Computed values

Calculations on cubic BaZrO3 (+0.75% shear deformation between [001] and [110]) with DFT (PBE) yield a mean distance to the nearest neighbour of 2.286 Å, a shortest distance from Zr to its first shell of neighbours of 2.112 Å and a longest distance from Zr to its first shell of neighbours of 2.112 Å.

Calculations on AgCuCl2 (P3m1) (lattice fixed to that of AgCuBr2) with DFT (PBEsol) yield a mean distance to the nearest neighbour of 2.452 Å and a mean distance from the Cl site to its 4 nearest neighbours of 2.548 Å.

Calculations on ZnGeN2 (R3m) (lattice fixed to that of ZnSiN2) with PBE+D3(BJ) yield a mean distance to the nearest neighbour of 1.827 Å.

With r2SCAN meta-GGA, we obtain for LaAlPb (I41md) (lattice fixed to that of LaAlGe) a mean distance to the nearest neighbour of 2.744 Å and a mean distance from the Pb site to its 3 nearest neighbours of 2.492 Å.

With DFT (PBEsol), we obtain for D022 TiAl3 (I4/mmm) (+3% equibiaxial strain in (001), other strain components zero) a mean distance to the nearest neighbour of 2.783 Å, a shortest distance from Al to its first shell of neighbours of 2.783 Å and a longest distance from Al to its first shell of neighbours of 2.906 Å.

Calculations on α-Si3N4 (P31c) (+1.8% shear deformation between [0001] and [1-100]) with DFT (PBEsol) yield a mean distance to the nearest neighbour of 1.737 Å, a shortest distance from N to its first shell of neighbours of 1.727 Å and a longest distance from N to its first shell of neighbours of 1.762 Å.

Calculations on alpha-SnSe (+0.75% shear deformation between [001] and [100]) with rev-vdW-DF2 yield a mean distance to the nearest neighbour of 2.780 Å, a shortest distance from Se to its first shell of neighbours of 2.779 Å and a longest distance from Se to its first shell of neighbours of 2.827 Å.

With rVV10, we obtain for Ga2Ge2Te5 (P-3m1) (on the lattice of Sc2Ge2Te5) a mean distance to the nearest neighbour of 2.901 Å and a mean distance from the Ga site to its 6 nearest neighbours of 3.008 Å.

Calculations on ordered Mg0.25Hg0.25Zn0.5 (Fm-3m) (lattice fixed to that of MgAuZn2) with DFT (PBEsol) yield a mean distance to the nearest neighbour of 2.720 Å and a mean distance from the Hg site to its 8 nearest neighbours of 2.720 Å.

Calculations on a 2D sheet of NbO2 with DFT (PBEsol) yield a mean distance to the nearest neighbour of 2.060 Å, a height between the outermost atoms of 2.336 Å, a lattice constant a of 2.939 Å and a mean distance from the O site to its 3 nearest neighbours of 2.060 Å.

With DFT (PBE), we obtain for TaAlCSi (R3m) (lattice fixed to that of ZrAlCSi) a mean distance to the nearest neighbour of 2.317 Å and a mean distance from the Ta site to its 3 nearest neighbours of 2.278 Å.

With DFT (PBE), we obtain for InGaAl2O6 (Cm) (+3% biaxial strain in the (100) plane, other dimensions held) a mean distance to the nearest neighbour of 1.897 Å, a shortest distance from O to its first shell of neighbours of 1.797 Å and a longest distance from O to its first shell of neighbours of 2.288 Å.